First-principles data

Ag₃Ba₂Sb₄Zn [P4̄m2, #115]; r2SCAN+rVV10; free-carrier plasma energy without interband screening: 4.23 eV; minimum principal-axis bare plasma energy ħω_p,min: 0.59 eV; lowest plasmon energy ħω_pl: 11.32 eV; opaque-surface solar absorptance α_sol: 51 %; luminous transmittance of a 10 nm thick film: 29 %; hyperbolic spectral bandwidth Δ(ħω): 0.85 eV
Pd₅Zr [C2/m, #12]; r²SCAN; free-carrier plasma energy without interband screening: 4.19 eV; minimum principal-axis bare plasma energy ħω_p,min: 3.46 eV; lowest plasmon energy ħω_pl: 8.84 eV; opaque-surface solar absorptance α_sol: 41 %; luminous transmittance of a 10 nm thick film: 16 %; hyperbolic spectral bandwidth Δ(ħω): 0.00 eV
BaGaPRh₂ [I4mm, #107]; r²SCAN; free-carrier plasma energy without interband screening: 3.01 eV; minimum principal-axis bare plasma energy ħω_p,min: 2.59 eV; lowest plasmon energy ħω_pl: 11.17 eV; opaque-surface solar absorptance α_sol: 51 %; luminous transmittance of a 10 nm thick film: 33 %; hyperbolic spectral bandwidth Δ(ħω): 0.00 eV
Ir₂NZr₄ [Fd3̄m, #227]; r²SCAN; free-carrier plasma energy without interband screening: 2.18 eV; lowest plasmon energy ħω_pl: 15.08 eV; opaque-surface solar absorptance α_sol: 47 %; luminous transmittance of a 10 nm thick film: 27 %; average interband dielectric loss factor ε″ over the 800–2500 nm band: 36
PdRu₂Sc₄Sn [R3̄m, #166]; r²SCAN; free-carrier plasma energy without interband screening: 3.92 eV; minimum principal-axis bare plasma energy ħω_p,min: 3.79 eV; lowest plasmon energy ħω_pl: 13.41 eV; opaque-surface solar absorptance α_sol: 44 %; luminous transmittance of a 10 nm thick film: 34 %; hyperbolic spectral bandwidth Δ(ħω): 0.00 eV
B₂MoRh₅Sc₂ [P4/mbm, #127]; r²SCAN; free-carrier plasma energy without interband screening: 3.68 eV; minimum principal-axis bare plasma energy ħω_p,min: 2.11 eV; lowest plasmon energy ħω_pl: 16.63 eV; opaque-surface solar absorptance α_sol: 45 %; luminous transmittance of a 10 nm thick film: 21 %; hyperbolic spectral bandwidth Δ(ħω): 0.00 eV
Ge₃La₂PPd₄ [P4̄m2, #115]; r²SCAN; free-carrier plasma energy without interband screening: 4.05 eV; minimum principal-axis bare plasma energy ħω_p,min: 2.60 eV; lowest plasmon energy ħω_pl: 12.48 eV; opaque-surface solar absorptance α_sol: 43 %; luminous transmittance of a 10 nm thick film: 33 %; hyperbolic spectral bandwidth Δ(ħω): 0.00 eV
HfTi2ZnN [P4/mmm]; r²SCAN; free-carrier plasma energy without interband screening: 3.15 eV; lowest plasmon energy ħω_pl: 15.47 eV; opaque-surface solar absorptance α_sol: 48 %; luminous transmittance of a 10 nm thick film: 21 %; hyperbolic spectral bandwidth Δ(ħω): 0.00 eV; average interband dielectric loss factor ε″ over the 800–2500 nm band: 22
BaMgPdAg [R3m]; r²SCAN; free-carrier plasma energy without interband screening: 4.22 eV; minimum principal-axis bare plasma energy ħω_p,min: 3.01 eV; lowest plasmon energy ħω_pl: 6.65 eV; −ε′/ε″ (633 nm): 0.92; opaque-surface solar absorptance α_sol: 38 %; luminous transmittance of a 10 nm thick film: 50 %
Mg2AgZnGa [P21/m]; r²SCAN; free-carrier plasma energy without interband screening: 5.76 eV; minimum principal-axis bare plasma energy ħω_p,min: 4.80 eV; lowest plasmon energy ħω_pl: 11.70 eV; −ε′/ε″ (633 nm): 0.56; opaque-surface solar absorptance α_sol: 26 %; luminous transmittance of a 10 nm thick film: 14 %
AuGa₃Mg₃Pt₂ [P6̄2m, #189]; r²SCAN; free-carrier plasma energy without interband screening: 5.40 eV; minimum principal-axis bare plasma energy ħω_p,min: 5.06 eV; lowest plasmon energy ħω_pl: 14.53 eV; −ε′/ε″ (633 nm): 0.85; opaque-surface solar absorptance α_sol: 27 %; luminous transmittance of a 10 nm thick film: 23 %
SrAgSi [P-6m2]; r²SCAN; free-carrier plasma energy without interband screening: 4.71 eV; minimum principal-axis bare plasma energy ħω_p,min: 3.26 eV; lowest plasmon energy ħω_pl: 3.18 eV; width of the transparency window above the plasmon: 0.00 eV; −ε′/ε″ (633 nm): 0.30; opaque-surface solar absorptance α_sol: 45 %
Co₃Pt₂V₃ [Pmmm, #47]; r²SCAN; free-carrier plasma energy without interband screening: 4.01 eV; minimum principal-axis bare plasma energy ħω_p,min: 3.59 eV; lowest plasmon energy ħω_pl: 12.01 eV; opaque-surface solar absorptance α_sol: 37 %; luminous transmittance of a 10 nm thick film: 12 %; hyperbolic spectral bandwidth Δ(ħω): 0.00 eV
ordered Hf₀.₅Ti₁.₅Al [P3̄m1, #164]; r²SCAN; free-carrier plasma energy without interband screening: 3.33 eV; minimum principal-axis bare plasma energy ħω_p,min: 3.03 eV; lowest plasmon energy ħω_pl: 16.65 eV; opaque-surface solar absorptance α_sol: 46 %; luminous transmittance of a 10 nm thick film: 21 %; hyperbolic spectral bandwidth Δ(ħω): 0.00 eV
AlTaZn₂ [P4/mmm, #123]; r²SCAN; free-carrier plasma energy without interband screening: 5.24 eV; minimum principal-axis bare plasma energy ħω_p,min: 5.13 eV; lowest plasmon energy ħω_pl: 17.02 eV; opaque-surface solar absorptance α_sol: 49 %; luminous transmittance of a 10 nm thick film: 23 %; hyperbolic spectral bandwidth Δ(ħω): 0.00 eV
AlPd₄Sc₃ [I4/mmm, #139]; r²SCAN; free-carrier plasma energy without interband screening: 5.03 eV; minimum principal-axis bare plasma energy ħω_p,min: 4.95 eV; lowest plasmon energy ħω_pl: 12.44 eV; −ε′/ε″ (633 nm): 1.1; opaque-surface solar absorptance α_sol: 36 %; luminous transmittance of a 10 nm thick film: 58 %
Ge₂Ni₄Sc₃Si₂ [Immm, #71]; r²SCAN; free-carrier plasma energy without interband screening: 2.73 eV; minimum principal-axis bare plasma energy ħω_p,min: 2.06 eV; lowest plasmon energy ħω_pl: 17.03 eV; opaque-surface solar absorptance α_sol: 48 %; luminous transmittance of a 10 nm thick film: 24 %; hyperbolic spectral bandwidth Δ(ħω): 0.00 eV
Hf3Ni2CuZn3 [P-62m]; r²SCAN; free-carrier plasma energy without interband screening: 3.85 eV; minimum principal-axis bare plasma energy ħω_p,min: 2.79 eV; lowest plasmon energy ħω_pl: 14.96 eV; opaque-surface solar absorptance α_sol: 43 %; luminous transmittance of a 10 nm thick film: 17 %; hyperbolic spectral bandwidth Δ(ħω): 0.00 eV
Ga₅MgNi₆ [Cmmm, #65]; r²SCAN; free-carrier plasma energy without interband screening: 6.19 eV; minimum principal-axis bare plasma energy ħω_p,min: 5.89 eV; lowest plasmon energy ħω_pl: 16.97 eV; −ε′/ε″ (633 nm): 0.11; opaque-surface solar absorptance α_sol: 39 %; luminous transmittance of a 10 nm thick film: 39 %
AgAuLaPd [R3m, #160]; r²SCAN; free-carrier plasma energy without interband screening: 4.20 eV; minimum principal-axis bare plasma energy ħω_p,min: 2.89 eV; lowest plasmon energy ħω_pl: 10.08 eV; −ε′/ε″ (633 nm): 0.25; opaque-surface solar absorptance α_sol: 42 %; luminous transmittance of a 10 nm thick film: 37 %
Cu₂Ga₅Y [Immm, #71]; r²SCAN; free-carrier plasma energy without interband screening: 5.27 eV; minimum principal-axis bare plasma energy ħω_p,min: 4.39 eV; lowest plasmon energy ħω_pl: 14.19 eV; −ε′/ε″ (633 nm): 0.15; opaque-surface solar absorptance α_sol: 31 %; luminous transmittance of a 10 nm thick film: 11 %
Au₃Pd₄Ta [C2/m, #12]; r²SCAN; free-carrier plasma energy without interband screening: 3.72 eV; minimum principal-axis bare plasma energy ħω_p,min: 3.15 eV; lowest plasmon energy ħω_pl: 21.28 eV; opaque-surface solar absorptance α_sol: 40 %; luminous transmittance of a 10 nm thick film: 14 %; hyperbolic spectral bandwidth Δ(ħω): 0.00 eV
Mn₃Zn [P4/mmm, #123]; r²SCAN; free-carrier plasma energy without interband screening: 4.81 eV; minimum principal-axis bare plasma energy ħω_p,min: 4.11 eV; lowest plasmon energy ħω_pl: 13.96 eV; opaque-surface solar absorptance α_sol: 45 %; luminous transmittance of a 10 nm thick film: 35 %; hyperbolic spectral bandwidth Δ(ħω): 0.00 eV
GaNiPd [P4/nmm, #129]; r²SCAN; free-carrier plasma energy without interband screening: 5.32 eV; minimum principal-axis bare plasma energy ħω_p,min: 5.01 eV; lowest plasmon energy ħω_pl: 16.89 eV; −ε′/ε″ (633 nm): 0.15; opaque-surface solar absorptance α_sol: 43 %; luminous transmittance of a 10 nm thick film: 29 %